When Mo2Tl3LiO8 [P63mc, no. 186] is calculated with DFT-r2SCAN, the bulk modulus is 36 GPa.
When Sc2BiO [P4/nmm] is calculated with DFT-r2SCAN, the ω_p,mid/ω_p,max (principal values) is 1, the solar absorptance α_s (flat surface) is 56 %, the visible light transmission (VLT) at 10 nm film thickness is 38 %, the quasi-static Q_LSPR (−ε_1/ε_2) at 633 nm is 0.00, the optical reflectivity at a wavelength of 633 nm is 36 % and the reflectance contrast between polarisations at 633 nm is 2 points.
When RhErSr3O6 [R-3c, no. 167] is calculated with r2SCAN+rVV10, the bulk modulus is 125 GPa.
When the (110) fluorite-type radium fluoride surface is calculated with r2SCAN+rVV10, the surface energy σ is 0.5 J m-2.
When the (110) Al2SbAs surface [P-4m2, no. 115] is calculated with DFT-r2SCAN, the surface energy σ is 0.9 J m-2.
We ran r2SCAN+rVV10 on Ba3Ge2P4 [P21/c] and found that its static k value is 19.
We ran r2SCAN with independent particles and HSE06's gap, at long wavelengths on MnBaPF [P4/nmm, no. 129] (gap: HSE06, wavelength: 248, thickness: 500) and found that its n(0) (IPA) is 2.56 and its static birefringence Δn (IPA) is 0.341.
We ran DFT-r2SCAN on Ni16La7 [I-42m, no. 121] and found that its ρ(300 K) is 165 micro-ohm cm.
When Y4TeSe3 [P63/mmc, no. 194] is calculated with DFT-r2SCAN, the crystallographic density D_x is 5.93 g/cm^3, the decomposition energy ΔE_d (compound minus competing phases) is 6 meV per atom, the cohesive energy per atom is 5.20 eV atom⁻¹ and the density of states at the Fermi level is 0.38 per eV per atom.
We ran DFT-r2SCAN on Cs2SnP2 [Ibam] (gap: HSE06, wavelength: 589, thickness: 500) and found that its calculated Kane energy at the minimum direct band gap is 0.02 eV.
We ran DFT-r2SCAN on PtScGe [Pnma, no. 62] and found that its crystallographic density D_x is 9.97 g/cm^3, its decomposition energy ΔE_d (compound minus competing phases) is -90 meV per atom, its cohesive energy per atom is 5.68 eV atom⁻¹ and its density of states at the Fermi level is 0.37 per eV per atom.
When CuCoFe2 [I4/mmm, no. 139] is calculated with r2SCAN, with independent particles, the film extinction coefficient at 193 nm is 1.79 and the refractive index n of the film at 193 nm is 1.19.
We ran strained cells' stresses (r2SCAN) on kesterite SnZnAg2Te4 and found that its P-wave modulus (AMSET input) is 64 GPa.
We ran DFT-r2SCAN on CsCl-type osmium monosilicide and found that its bulk modulus is 319 GPa.
We ran r2SCAN with independent particles and HSE06's gap, where absorption reaches 1 per μm on α-Ga2O3 [R-3c] (remark: by direct transitions alone, 0.25 eV above the indirect gap) and found that its photon energy at which the absorption coefficient reaches 1 μm⁻¹ is 4.88 eV.
We ran r2SCAN with independent particles and HSE06's gap, at long wavelengths on silver(I) tungstate [Pnnm, no. 58] (gap: HSE06, wavelength: 589, thickness: 500) and found that its n(0) (IPA) is 2.18 and its static birefringence Δn (IPA) is 0.087.
When indium metaphosphate [Cc, no. 9] is calculated with DFT-r2SCAN, the crystallographic density D_x is 3.37 g/cm^3, the decomposition energy ΔE_d (compound minus competing phases) is -69 meV per atom and the cohesive energy per atom is 5.20 eV atom⁻¹. Measurements on it find a density of 3.41 g/cm³ (monoclinic, experimental density).
When Zr5C4 [P-1, no. 2] is calculated with DFT-r2SCAN, the volume is 15 Å^3/atom.
When Ba2GaGeP [P21/m] is calculated with DFT-r2SCAN, the max. principal κ_L (300 K, BTE, r2SCAN) is 3.38 W/m·K.
We ran an independent-particle absorption spectrum (r2SCAN, shifted to HSE06's gap) on digallium pentatelluride [C2/m, no. 12] and found that its calculated absorption onset offset E_onset − E_g is 0.50 eV, its Δn at 589 nm is 3.527 and its n(589 nm) is 5.57.
When Sc2Ni3Be [P63/mmc] is calculated with DFT-r2SCAN, the λ × mean-squared phonon energy from r2SCAN (SOC correction included, if any) is 234 meV² and the α²F-weighted log-average phonon energy from r2SCAN, including any correction for SOC is 20.7 meV.
We ran DFT-PBEsol on the (010) CuRh2Pr2 surface [Cmce, no. 64] and found that its work function is 2.8 eV.
When GaAuLi2 [F-43m, no. 216] is calculated with r2SCAN, with independent particles, the film extinction coefficient at 193 nm is 1.97 and the refractive index n of the film at 193 nm is 0.95.
When τ-boride Ni21Hf2B6 is calculated with r2SCAN, quasi-harmonic to first order, the r2SCAN-calculated average linear thermal expansivity at room temperature is 9.32 ppm/°C, the linear thermal expansivity α averaged from 300 K to 1000 K using the r2SCAN meta-GGA is 10.5 ppm/°C, the r2SCAN-calculated mean Grüneisen constant at room temperature is 1.84 and the constant-volume thermal pressure coefficient at room temperature from the r2SCAN functional is 6.68 MPa/K.